## baddeleyite (ZrO2), mercury atom occupying a zirconium lattice site, net spin 1 μB at charge -1 and 0 μB at charge -2
HSE06 + one-dimensional multiphonon theory results
remark: one charge is never the lowest (negative U); the host also self-traps holes; from an extrapolated curve; other routes probably dominate; near or past the s-wave limit, so it only shows fast capture; depends on where the coupling is taken; such values missed their lab check badly, and real capture can be far faster
hole trapping cross-section at 300 K, direct multiphonon mechanism, trap charge -2 before capture: 8.9e-15 cm²
hole trapping cross-section at 150 K, direct multiphonon mechanism, trap charge -2 before capture: 1.1e-14 cm²
hole trapping cross-section at 450 K, direct multiphonon mechanism, trap charge -2 before capture: 9.5e-15 cm²
nonradiative hole capture coefficient at 300 K, direct multiphonon emission, for a centre initially in charge state -2: 5.7e-08 cm³/s
activation energy of the hole capture cross section near 300 K for charge state -2: 0.00 eV

## Si, complex of substitutional carbon and substitutional gold, net spin 1 μB at charge 0 and 2 μB at charge -1
HSE06 + one-dimensional multiphonon theory results
remark: the spin is unsure; other routes probably dominate; such values missed their lab check badly, and real capture can be far faster
direct NMP electron capture cross section, 300 K, charge state 0: 7.9e-22 cm²
direct NMP electron capture cross section, 150 K, charge state 0: 1.3e-23 cm²
direct NMP electron capture cross section, 450 K, charge state 0: 8.9e-21 cm²
electron capture coefficient C_n at 300 K by direct multiphonon capture, initial charge state 0: 1.6e-14 cm³/s
local Arrhenius activation energy of the electron-capture cross-section σ_n at about 300 K, trap charge 0 before capture: 0.16 eV

## β-Si3N4, nitrogen-site vacancy, on the N site with 3 Si neighbours at a mean 1.73 Å, net spin 0 μB at charge +3 and 1 μB at charge +2
DD-r2SCAN + one-dimensional multiphonon theory with HSE06 coupling results
remark: one charge is never the lowest (negative U); the repulsion is overstated; such values missed their lab check badly, and real capture can be far faster
hole trapping cross-section at 300 K, direct multiphonon mechanism, trap charge +2 before capture: 2.1e-24 cm²

## monoclinic Ga2O3, oxygen divacancy, on the O site with 3 Ga neighbours at a mean 1.91 Å and the O site with 3 Ga neighbours at a mean 1.87 Å, net spin 1 μB at charge +3 and 0 μB at charge +2, in a metastable form at charge +3
r2SCAN + one-dimensional multiphonon theory with HSE06 coupling results
remark: one charge is never the lowest (negative U); the pair isn't bound at some charges; one charge would lose its carrier to a band; from an extrapolated curve; other routes probably dominate; such values missed their lab check badly, and real capture can be far faster
direct NMP electron capture cross section, 300 K, charge state +3: 2.7e-18 cm²

## baddeleyite-type HfO2, rhenium atom occupying a hafnium lattice site, net spin 1 μB at charge +2 and 2 μB at charge +1
HISS + one-dimensional multiphonon theory with HSE06 coupling results
remark: the host also self-traps holes; from an extrapolated curve; such values missed their lab check badly, and real capture can be far faster
hole trapping cross-section at 300 K, direct multiphonon mechanism, trap charge +1 before capture: 2e-21 cm²

## 4H-SiC (P63mc), beryllium atom occupying a silicon lattice site, on the hexagonal site of Si, net spin 1 μB at charge -1 and 0 μB at charge -2
DD-r2SCAN + one-dimensional multiphonon theory with HSE06 coupling results
remark: the carrier changes its orbital on the way; such values missed their lab check badly, and real capture can be far faster
direct NMP electron capture cross section, 300 K, charge state -1: 1.2e-22 cm²

## corundum (Al2O3), gold at an interstitial site, net spin 1 μB at charge 0 and 0 μB at charge -1
r2SCAN + one-dimensional multiphonon theory with HSE06 coupling results
remark: one charge is never the lowest (negative U); depends on where the coupling is taken; such values missed their lab check badly, and real capture can be far faster
direct NMP electron capture cross section, 300 K, charge state 0: 8.3e-17 cm²

## GaN, oxygen at an interstitial site, net spin 1 μB at charge -1 and 0 μB at charge -2, in a metastable form at charge -2
HSE06 + one-dimensional multiphonon theory results
remark: one charge is never the lowest (negative U); from an extrapolated curve; other routes probably dominate; depends on where the coupling is taken; such values missed their lab check badly, and real capture can be far faster
hole trapping cross-section at 300 K, direct multiphonon mechanism, trap charge -2 before capture: 8.7e-20 cm²
hole trapping cross-section at 150 K, direct multiphonon mechanism, trap charge -2 before capture: 3.4e-20 cm²
hole trapping cross-section at 450 K, direct multiphonon mechanism, trap charge -2 before capture: 3.7e-19 cm²
nonradiative hole capture coefficient at 300 K, direct multiphonon emission, for a centre initially in charge state -2: 8.8e-13 cm³/s
activation energy of the hole capture cross section near 300 K for charge state -2: 0.07 eV

## AlN, nitrogen-site vacancy, net spin 1 μB at charge 0 and 0 μB at charge -1
HSE06 + one-dimensional multiphonon theory results
remark: the spin is unsure; such values missed their lab check badly, and real capture can be far faster
direct NMP electron capture cross section, 300 K, charge state 0: 4.4e-16 cm²
direct NMP electron capture cross section, 150 K, charge state 0: 6.6e-16 cm²
direct NMP electron capture cross section, 450 K, charge state 0: 3.2e-16 cm²
electron capture coefficient C_n at 300 K by direct multiphonon capture, initial charge state 0: 9.3e-09 cm³/s
local Arrhenius activation energy of the electron-capture cross-section σ_n at about 300 K, trap charge 0 before capture: -0.02 eV

## CuAu-I ordered InGaAs2 (P-4m2), In on As's site, net spin 1 μB at charge +1 and 0 μB at charge 0
r2SCAN + one-dimensional multiphonon theory with HSE06 coupling results
remark: other routes probably dominate; such values missed their lab check badly, and real capture can be far faster
direct NMP electron capture cross section, 300 K, charge state +1: 2.1e-16 cm²

## Si2N2O (Cmc21), Zn on Si's site, net spin 1 μB at charge -1 and 0 μB at charge -2
HSE06 + one-dimensional multiphonon theory results
remark: the carrier changes its orbital on the way; from an extrapolated curve; other routes probably dominate; such values missed their lab check badly, and real capture can be far faster
hole trapping cross-section at 300 K, direct multiphonon mechanism, trap charge -2 before capture: 6.3e-15 cm²
hole trapping cross-section at 150 K, direct multiphonon mechanism, trap charge -2 before capture: 8.6e-15 cm²
hole trapping cross-section at 450 K, direct multiphonon mechanism, trap charge -2 before capture: 7.5e-15 cm²
nonradiative hole capture coefficient at 300 K, direct multiphonon emission, for a centre initially in charge state -2: 4.9e-08 cm³/s
activation energy of the hole capture cross section near 300 K for charge state -2: 0.00 eV

## monoclinic InGaZnO4 (P2/m), gallium-site vacancy, with its cations ordered, net spin 1 μB at charge -2 and 0 μB at charge -3
r2SCAN + one-dimensional multiphonon theory with HSE06 coupling results
remark: one charge is never the lowest (negative U); the same atoms are lower as another defect; less sure for a partly filled level; other routes probably dominate; such values missed their lab check badly, and real capture can be far faster
direct NMP electron capture cross section, 300 K, charge state -2: 1.7e-21 cm²

## InP, gallium atom occupying a phosphorus lattice site, net spin 3 μB at charge +1 and 2 μB at charge 0
DD-r2SCAN + one-dimensional multiphonon theory with HSE06 coupling results
remark: the same atoms are lower as another defect; the spin is unsure; such values missed their lab check badly, and real capture can be far faster
hole trapping cross-section at 300 K, direct multiphonon mechanism, trap charge 0 before capture: 6.7e-15 cm²

## monoclinic HfZrO4 (Pc), gallium atom occupying a hafnium lattice site, net spin 1 μB at charge 0 and 0 μB at charge -1
DD-r2SCAN + one-dimensional multiphonon theory with HSE06 coupling results
remark: the same atoms are lower as another defect; the host also self-traps holes; from an extrapolated curve; near or past the s-wave limit, so it only shows fast capture; such values missed their lab check badly, and real capture can be far faster
hole trapping cross-section at 300 K, direct multiphonon mechanism, trap charge -1 before capture: 3.5e-13 cm²

## GaP, oxygen atom occupying a phosphorus lattice site, net spin 0 μB at charge +1 and 1 μB at charge 0
r2SCAN + one-dimensional multiphonon theory with HSE06 coupling results
remark: this level is far from its measurements; from an extrapolated curve; other routes probably dominate; such values missed their lab check badly, and real capture can be far faster
hole trapping cross-section at 300 K, direct multiphonon mechanism, trap charge 0 before capture: 1.7e-19 cm²

## bixbyite In2O3 (Ia-3), scandium atom occupying an indium lattice site, on the In site with 6 O neighbours at a mean 2.19 Å, net spin 1 μB at charge +1 and 0 μB at charge 0
HISS + one-dimensional multiphonon theory with HSE06 coupling results
remark: the host also self-traps holes; from an extrapolated curve; such values missed their lab check badly, and real capture can be far faster
hole trapping cross-section at 300 K, direct multiphonon mechanism, trap charge 0 before capture: 1.1e-15 cm²